First-principles data

HSE06-D3(BJ)//r2SCAN+rVV10 predicts that the etch step (*Si)GeH(OH)2 + HF(g) → *SiH + GeHF(OH)2(g) (HF breaking the last Ge-Si back bond) on Si(111), with one H on each top Si atom (1.15 nm² cell) (remark: not checked against measurements) has a pre-reaction adsorption energy, negative for a bound state of -0.51 eV, a ΔE (separated reactants → separated products) of -0.02 eV, an energy of the adsorbed products relative to the separated reactants, before desorption of -0.31 eV and an E_des(product) of 0.30 eV.
r2SCAN+rVV10 predicts that the reaction N-H* + SiH3(NiPr2) → N-SiH3* + HNiPr2 (first ligand exchange) on α-cristobalite SiO2(101) with 4.9 NH2 per nm² (1.63 nm² cell) (remark: not checked against measurements; the surface is metastable, as it has a lower form) has an adsorption energy prior to reaction (negative values indicate binding) of -0.66 eV, a reaction energy with reactants and products at infinite separation of -0.37 eV, an energy of reaction with all products still adsorbed, relative to the isolated reactants of -0.59 eV and a ΔE_des (gaseous product) of 0.22 eV.